First-principles data

Rb3Cd2SnF9 (space group P-3m1)
functional: r2SCAN shifted to the HSE06 gap
refractive index at 589 nm (E ⊥ c): 1.65
real part of the refractive index for E ∥ c at 589 nm: 1.66

Y3BiO3 (space group C2/m)
functional: r2SCAN shifted to the HSE06 gap
refractive index at 589 nm for light polarized along b: 2.83
n (λ = 589 nm, E at 14° to a): 3.07
n at 589 nm along the indicatrix axis 42° from the crystallographic c axis: 3.50

CdB2O2(OH)4 (space group C2/c)
functional: r2SCAN shifted to the HSE06 gap
n at 589 nm along the indicatrix axis 16° from the crystallographic c axis: 1.67
n (λ = 589 nm, E at 20° to a): 1.67
refractive index at 589 nm for light polarized along b: 1.68

Na2SbBr5 (space group C2)
functional: r2SCAN+rVV10 shifted to the HSE06 gap
n(589 nm) nearly ⊥ bc: 2.18
n at 589 nm along the indicatrix axis 5° from the crystallographic c axis: 2.24
refractive index at 589 nm for light polarized along b: 4.30

paraelectric hexagonal YGaO3
functional: r2SCAN shifted to the HSE06 gap
refractive index at 589 nm (E ⊥ c): 1.94
real part of the refractive index for E ∥ c at 589 nm: 1.92

NaLiGeF6 (space group P312)
functional: r2SCAN shifted to the HSE06 gap
refractive index at 589 nm (E ⊥ c): 1.39
real part of the refractive index for E ∥ c at 589 nm: 1.38

brannerite-type ZnV2O6
functional: r2SCAN shifted to the HSE06 gap
refractive index (589 nm, nearly ⊥ ab plane): 2.30
refractive index at 589 nm for light polarized along b: 2.35
n (λ = 589 nm, E at 8° to a): 2.56

NiMnI4 (space group R-3m)
functional: r2SCAN+U+rVV10 shifted to the HSE06 gap
refractive index at 589 nm (E ⊥ c): 2.46
real part of the refractive index for E ∥ c at 589 nm: 2.35

Gd3NCl6 (space group P-1)
functional: r2SCAN shifted to the HSE06 gap
n at 589 nm along the indicatrix axis 49° from the crystallographic c axis: 1.92
n at 589 nm along the indicatrix axis 55° from the crystallographic c axis: 1.94
n (λ = 589 nm, E at 31° to a): 1.95

FrKNaSb (space group P-3m1)
functional: r2SCAN+rVV10 shifted to the HSE06 gap
refractive index at 589 nm (E ⊥ c): 2.89
real part of the refractive index for E ∥ c at 589 nm: 3.02

LiTlPdF6 (space group P4_2nm)
functional: r2SCAN shifted to the HSE06 gap
refractive index at 589 nm (E ⊥ c): 1.69
real part of the refractive index for E ∥ c at 589 nm: 1.72

Cs2AgVSe4 (space group Fddd)
functional: r2SCAN+rVV10 shifted to the HSE06 gap
n (E ∥ a, λ = 589 nm): 2.80
refractive index at 589 nm for light polarized along b: 2.67
real part of the refractive index for E ∥ c at 589 nm: 2.62

RbP4N7 (space group Pnma)
functional: r2SCAN shifted to the HSE06 gap
n (E ∥ a, λ = 589 nm): 1.97
refractive index at 589 nm for light polarized along b: 2.00
real part of the refractive index for E ∥ c at 589 nm: 1.96

PdTaF6 (space group I4/mmm)
functional: r2SCAN shifted to the HSE06 gap
refractive index at 589 nm (E ⊥ c): 1.48
real part of the refractive index for E ∥ c at 589 nm: 1.49

Li4MnPtO6 (space group C2)
functional: r2SCAN+U shifted to the HSE06 gap
refractive index along c* at a wavelength of 589 nm: 2.22
refractive index at 589 nm for light polarized along b: 2.40
n (E ∥ a, λ = 589 nm): 2.42

Rb2CaCl3F (space group Immm)
functional: r2SCAN+rVV10 shifted to the HSE06 gap
n (E ∥ a, λ = 589 nm): 1.57
refractive index at 589 nm for light polarized along b: 1.60
real part of the refractive index for E ∥ c at 589 nm: 1.60

Ba3HfV2O9 (space group C2)
functional: r2SCAN+U shifted to the HSE06 gap
refractive index at 589 nm for light polarized along b: 2.29
n at 589 nm along the indicatrix axis 45° from the crystallographic c axis: 2.32
n (λ = 589 nm, E at 44° to a): 2.38

TlIn2GaSe4 (space group I222)
functional: r2SCAN+rVV10 shifted to the HSE06 gap
n (E ∥ a, λ = 589 nm): 3.64
refractive index at 589 nm for light polarized along b: 3.80
real part of the refractive index for E ∥ c at 589 nm: 3.67

C9H17NO2 (space group P-1)
functional: r2SCAN+rVV10 shifted to the HSE06 gap
refractive index n at 53° from [010] (λ = 589 nm): 1.60
n at 589 nm along the indicatrix axis 40° from the crystallographic c axis: 1.63
n (λ = 589 nm, E at 47° to a): 1.67

LiCm5S8 (space group I-4)
functional: r2SCAN shifted to the HSE06 gap
refractive index at 589 nm (E ⊥ c): 2.93
real part of the refractive index for E ∥ c at 589 nm: 2.95

BaBi6O4(AsO4)4 (space group P-1)
functional: r2SCAN shifted to the HSE06 gap + spin-orbit coupling
refractive index n at 23° from [010] (λ = 589 nm): 2.14
n at 589 nm along the indicatrix axis 56° from the crystallographic c axis: 2.17
n (λ = 589 nm, E at 42° to a): 2.20

Gd6UO12 (space group R-3)
functional: r2SCAN shifted to the HSE06 gap
refractive index at 589 nm (E ⊥ c): 2.07
real part of the refractive index for E ∥ c at 589 nm: 2.02

AgBiVO5 (space group P-1)
functional: r2SCAN shifted to the HSE06 gap
n (λ = 589 nm, E at 14° to a): 5.50
n at 589 nm along the indicatrix axis 47° from the crystallographic c axis: 2.96
refractive index n at 30° from [010] (λ = 589 nm): 2.79

LiHgVO4 (space group P-42_1m)
functional: r2SCAN+rVV10 shifted to the HSE06 gap
refractive index at 589 nm (E ⊥ c): 2.12
real part of the refractive index for E ∥ c at 589 nm: 2.04

La2MgSnO6 (space group R-3)
functional: r2SCAN shifted to the HSE06 gap
refractive index at 589 nm (E ⊥ c): 2.06
real part of the refractive index for E ∥ c at 589 nm: 1.99

CsUO3Br (space group P2_1/m)
functional: r2SCAN shifted to the HSE06 gap + spin-orbit coupling
n (λ = 589 nm, E at 20° to a): 1.88
n at 589 nm along the indicatrix axis 35° from the crystallographic c axis: 1.92
refractive index at 589 nm for light polarized along b: 2.01

Na3IrH6 (space group Pnma)
functional: r2SCAN shifted to the HSE06 gap
n (E ∥ a, λ = 589 nm): 1.85
refractive index at 589 nm for light polarized along b: 1.84
real part of the refractive index for E ∥ c at 589 nm: 1.82

Cs2P2Se6 (space group Immm)
functional: r2SCAN+rVV10 shifted to the HSE06 gap
n (E ∥ a, λ = 589 nm): 2.85
refractive index at 589 nm for light polarized along b: 2.40
real part of the refractive index for E ∥ c at 589 nm: 2.66

BaCeCrN4 (space group P21/m)
functional: r2SCAN shifted to the HSE06 gap
refractive index (589 nm, nearly ⊥ ab plane): 2.77
refractive index at 589 nm for light polarized along b: 3.22
n (λ = 589 nm, E at 5° to a): 3.40

Sr3Te2S (space group P-3m1)
functional: r2SCAN+rVV10 shifted to the HSE06 gap
refractive index at 589 nm (E ⊥ c): 2.41
real part of the refractive index for E ∥ c at 589 nm: 2.42

Cs2LiCaBr5 (space group Cmc2_1)
functional: r2SCAN+rVV10 shifted to the HSE06 gap
n (E ∥ a, λ = 589 nm): 1.73
refractive index at 589 nm for light polarized along b: 1.73
real part of the refractive index for E ∥ c at 589 nm: 1.71

TlVPS5 (space group C2/m)
functional: r2SCAN shifted to the HSE06 gap
n at 589 nm along the indicatrix axis 27° from the crystallographic c axis: 2.53
refractive index at 589 nm for light polarized along b: 2.76
n (λ = 589 nm, E at 38° to a): 2.83